First-principles data

Cs3Np2O7 [P21/m]
functional: r2SCAN
cohesive energy E_c: 5.33 eV per atom
D_calc: 7.08 g/cm3

Ba₃Sr₂Ag [Immm]
functional: r2SCAN
cohesive energy E_c: 2.15 eV per atom
DOS at E_F: 1.06 per eV per atom
bare Sommerfeld coefficient: 15.00 mJ/(mol K²)
D_calc: 3.39 g/cm3